Calculated properties

Calculations on AgCd2GaS4 (space group Pmn21) (-4.5% biaxial strain in the (001) plane) with PBEsol+D3(BJ) yield an electron effective mass m* of 0.13 m₀.

Calculations on BaBi2O4 (space group R-3m) with TASK yield an electron effective mass m* of 1.88 m₀.